At the r²SCAN level, HfSi on AlSb(001) shows an interface energy of 1.34 J/m^2. At the r²SCAN level, Ga$_{2}$Si$_{2}$O$_{7}$ (space group C2/c) shows a magnetic moment of 0.00 μB per atom. According to r²SCAN+rVV10 with HSE06 band edges, NiAl(110)/rhombohedral Al$_{2}$O$_{3}$(01-12), lattice match 2 (remark: this method failed a lab check: a barrier's change between two metals on one substrate) has a barrier height Φ$_{Bn}$ of 3.71 eV and a barrier height Φ$_{Bp}$ of 4.48 eV. At the r²SCAN+rVV10 with HSE06 band edges level, HoAs(100)/Ba$_{2}$ZnAs$_{2}$(110) (remark: this method failed a lab check: a barrier's change between two metals on one substrate; 4f levels left out) shows a barrier height Φ$_{Bn}$ of 1.00 eV and a barrier height Φ$_{Bp}$ of 0.117 eV. At the r²SCAN+rVV10 with HSE06 band edges level, MgO(100) covered by Si(100) shows a valence band discontinuity ΔE$_{v}$ (positive if higher in Si) of 3.17 eV and a conduction band discontinuity ΔE$_{c}$ (positive if higher in Si) of -2.41 eV. At the r²SCAN level, ordered Ta$_{0.5}$Nb$_{0.5}$O$_{2}$ (space group C2/m) shows a shear modulus of 64 GPa and an elastic modulus (E) of 172 GPa. According to r²SCAN+rVV10, cubic TaN(100) covered by TaNi$_{3}$(010) has a separation work of 4.58 J/m^2, a closest atomic contact across the interface of 1.94 Å and a contact potential difference of 1.62 eV. According to r²SCAN+rVV10, P-3m1 La2O2S(0001) on I-42d CuInSe2(101) has a separation work of 0.476 J/m^2, a closest atomic contact across the interface of 1.90 Å and an interface dipole (ID) of -1.14 eV.